Q: What does RPBE give for diffusion of the pair of substitutional Mn and a vacancy on Si sites along the Σ11 (113)[1-10] symmetric tilt grain boundary in fluorite NiSi2 (remark: not checked against measurements)?
A: The segregation energy from the same defect in bulk NiSi2 (negative if bound) is -0.86 eV.